Simulation summary

At the r²SCAN level, ZrGaGe (I41/amd) shows a bulk modulus B of 111 GPa.

According to r²SCAN, B in an interstitial position in GaFe5 (Cmmm) has a B–host binding energy for a single guest atom of -0.74 eV, a lattice volume expansion due to a single boron interstitial of 8.1 Å³ and a change in total magnetic moment of the cell on adding one B atom of -1.63 μB.

According to r2SCAN+D4, Nb5S4 (I4/m) has a total magnetic moment per atom of 0.00 μB per atom.

According to r²SCAN, ZnRhLa2 (Amm2) has a mass per unit volume of 7.22 g/cm³, a ΔE vs. competing phases of 56 meV atom⁻¹, a cohesive energy of 4.22 eV per atom and a density of states at the Fermi energy of 0.90 per eV per atom.

According to r2SCAN+rVV10, Na3SbTe3 (P213) has an atomic volume of 30.9 Å3/atom.

At the r²SCAN level, Zn4Pt (I4/m) shows a total magnetic moment per atom of 0.00 μB per atom.

According to r2SCAN+rVV10, Zn2Sr2I (R-3m) has a mass per unit volume of 4.70 g/cm³ and a cohesive energy of 2.54 eV per atom.

At the r2SCAN+rVV10 level, CrLa3N5 (I4/mcm) shows a calculated band gap of 0.66 eV.

At the r²SCAN level, Cr2VSi6 (C222) (remark: 62% if the elements aren't told apart) shows a largest {hkl} Wulff area fraction of 38 %.

At the r2SCAN+rVV10 level, Sc5SbS4 (Immm) shows an elongation ratio of the Wulff shape of 1.01, a flatness of the minimum-surface-energy crystal shape of 1.06, a largest {hkl} Wulff area fraction of 59 %, a ⟨γ⟩_Wulff of 0.70 J m⁻², a ΔE_f (5 nm particle) of -1.760 eV per atom and an equilibrium crystal shape (ECS) sphericity Ψ of 0.83.

At the r2SCAN+rVV10 level, Tl4TeSe5 (I4/m) shows an atomic volume of 27.3 Å3/atom.

According to r2SCAN+rVV10, ThAsS (P4/nmm) has an elongation ratio of the Wulff shape of 1, a flatness of the minimum-surface-energy crystal shape of 1.24, a largest {hkl} Wulff area fraction of 39 %, a ⟨γ⟩_Wulff of 0.971 J m⁻², a ΔE_f (5 nm particle) of -1.613 eV per atom and an equilibrium crystal shape (ECS) sphericity Ψ of 0.92.